DFT results

1. AlInNi6 [P4/mmm, tetragonal]: DFT-r2SCAN ħω_p (intraband, unscreened) 4.28 eV, minimum Drude plasma frequency over polarization directions 4.13 eV, negative of the ratio of the real to the imaginary part of the permittivity at 633 nm 0.53, solar absorptivity of the opaque material 34 %, luminous transmittance T_lum for a 10 nm thin film 23 %, ⟨ε_2^inter⟩ (800–2500 nm) 51
2. TiAlN2 [P4/mmm, tetragonal]: DFT-r2SCAN ħω_p (intraband, unscreened) 6.01 eV, minimum Drude plasma frequency over polarization directions 5.50 eV, lowest plasmon energy 2.25 eV, transparency bandwidth above the plasmon resonance 0.18 eV, negative of the ratio of the real to the imaginary part of the permittivity at 633 nm 3.2, solar absorptivity of the opaque material 36 %
3. Sn2Ni2Zr [P4/nmm, tetragonal]: DFT-r2SCAN ħω_p (intraband, unscreened) 3.86 eV, minimum Drude plasma frequency over polarization directions 3.65 eV, lowest plasmon energy 15.64 eV, solar absorptivity of the opaque material 45 %, luminous transmittance T_lum for a 10 nm thin film 22 %, hyperbolic window width 0.00 eV
4. CoMo2B2 [Immm, orthorhombic]: DFT-r2SCAN ħω_p (intraband, unscreened) 4.25 eV, minimum Drude plasma frequency over polarization directions 3.65 eV, solar absorptivity of the opaque material 41 %, luminous transmittance T_lum for a 10 nm thin film 18 %, hyperbolic window width 0.00 eV, ⟨ε_2^inter⟩ (800–2500 nm) 43
5. Mg3Pd7Si4 [C2/m]: DFT-r2SCAN ħω_p (intraband, unscreened) 4.13 eV, minimum Drude plasma frequency over polarization directions 4.00 eV, lowest plasmon energy 17.05 eV, negative of the ratio of the real to the imaginary part of the permittivity at 633 nm 0.34, solar absorptivity of the opaque material 38 %, luminous transmittance T_lum for a 10 nm thin film 28 %
6. Zn4AgMg [F-43m, cubic]: DFT-r2SCAN ħω_p (intraband, unscreened) 6.28 eV, lowest plasmon energy 11.44 eV, negative of the ratio of the real to the imaginary part of the permittivity at 633 nm 0.22, solar absorptivity of the opaque material 29 %, luminous transmittance T_lum for a 10 nm thin film 9 %, ⟨ε_2^inter⟩ (800–2500 nm) 34
7. ErNiAl2 [Cmcm]: DFT-r2SCAN ħω_p (intraband, unscreened) 4.02 eV, minimum Drude plasma frequency over polarization directions 3.17 eV, lowest plasmon energy 15.24 eV, negative of the ratio of the real to the imaginary part of the permittivity at 633 nm 0.10, solar absorptivity of the opaque material 43 %, luminous transmittance T_lum for a 10 nm thin film 24 %
8. Cu3PtCa4 [Pmm2, orthorhombic]: DFT-r2SCAN ħω_p (intraband, unscreened) 4.07 eV, minimum Drude plasma frequency over polarization directions 2.83 eV, lowest plasmon energy 7.34 eV, negative of the ratio of the real to the imaginary part of the permittivity at 633 nm 0.43, solar absorptivity of the opaque material 40 %, luminous transmittance T_lum for a 10 nm thin film 39 %
9. Co2SmGe2 [I4/mmm, tetragonal]: DFT-r2SCAN ħω_p (intraband, unscreened) 3.48 eV, lowest plasmon energy 17.34 eV, solar absorptivity of the opaque material 49 %, luminous transmittance T_lum for a 10 nm thin film 33 %, ⟨ε_2^inter⟩ (800–2500 nm) 24
10. TiNbGa6 [P4/mmm]: DFT-r2SCAN ħω_p (intraband, unscreened) 3.19 eV, minimum Drude plasma frequency over polarization directions 2.98 eV, lowest plasmon energy 15.77 eV, solar absorptivity of the opaque material 47 %, luminous transmittance T_lum for a 10 nm thin film 16 %, hyperbolic window width 0.00 eV
11. Ga5Ge [Cmmm]: DFT-r2SCAN ħω_p (intraband, unscreened) 10.86 eV, minimum Drude plasma frequency over polarization directions 10.78 eV, lowest plasmon energy 14.55 eV, negative of the ratio of the real to the imaginary part of the permittivity at 633 nm 2.0, solar absorptivity of the opaque material 9 %, luminous transmittance T_lum for a 10 nm thin film 7 %
12. CsCl-type AlSc: DFT-r2SCAN ħω_p (intraband, unscreened) 3.66 eV, lowest plasmon energy 14.57 eV, negative of the ratio of the real to the imaginary part of the permittivity at 633 nm 0.04, solar absorptivity of the opaque material 44 %, luminous transmittance T_lum for a 10 nm thin film 17 %, ⟨ε_2^inter⟩ (800–2500 nm) 18
13. PtIrMo2 [Pmmm, orthorhombic]: DFT-r2SCAN ħω_p (intraband, unscreened) 6.14 eV, minimum Drude plasma frequency over polarization directions 5.06 eV, lowest plasmon energy 13.37 eV, solar absorptivity of the opaque material 34 %, luminous transmittance T_lum for a 10 nm thin film 10 %, hyperbolic window width 0.00 eV
14. In2AgLa3 [P4/mmm, tetragonal]: DFT-r2SCAN ħω_p (intraband, unscreened) 3.44 eV, lowest plasmon energy 11.32 eV, negative of the ratio of the real to the imaginary part of the permittivity at 633 nm 0.24, solar absorptivity of the opaque material 40 %, luminous transmittance T_lum for a 10 nm thin film 26 %, hyperbolic window width 0.00 eV
15. Rh2ScSi [Cmcm, orthorhombic]: DFT-r2SCAN ħω_p (intraband, unscreened) 3.88 eV, minimum Drude plasma frequency over polarization directions 3.72 eV, lowest plasmon energy 19.17 eV, solar absorptivity of the opaque material 50 %, luminous transmittance T_lum for a 10 nm thin film 26 %, hyperbolic window width 0.00 eV
16. Ag3La2Ca [P4/mmm, tetragonal]: DFT-r2SCAN ħω_p (intraband, unscreened) 4.35 eV, minimum Drude plasma frequency over polarization directions 3.67 eV, lowest plasmon energy 10.57 eV, negative of the ratio of the real to the imaginary part of the permittivity at 633 nm 0.47, solar absorptivity of the opaque material 39 %, luminous transmittance T_lum for a 10 nm thin film 41 %